Calculated properties

| formula | space group | system | method | remark | surface energy [J m-2] |
|---|---|---|---|---|---|
| CoCuK₂H₆(11-20) surface | P-3m1, No. 164 | 5.6 Å thick | SevenNet-l3i5 (machine-learned potential) | - | 0.25 |
| Sr₄Sb₂N(100) surface | I4/mmm, No. 139 | 5.0 Å thick | PBEsol | - | 0.59 |
| WTaN₂(110) surface | Cmc2₁, No. 36 | 12.2 Å thick | PBEsol | - | 2.51 |
| PdCo₄(11-20) surface | R-3m, No. 166 | 6.3 Å thick | PBEsol | - | 2.40 |
| In₈Au(100) surface | I4/mmm, No. 139 | 4.9 Å thick | r²SCAN | doubtful: the cells may differ in a second way, such as a distortion that only some of them made, so their differences needn't come from the stated change | 0.46 |
| LaBa₈(100) surface | I4/mmm, No. 139 | 6.3 Å thick | PBEsol | - | 0.43 |
| GaKSe₂(001) surface | C2/c, No. 15 | 16.1 Å thick | optB88-vdW | doubtful: it includes the strain energy of another functional's geometry | 0.42 |
| Zr₂MgAs₂(101) surface | P4/mbm, No. 127 | 12.8 Å thick | LDA | doubtful: it includes the strain energy of another functional's geometry | 1.74 |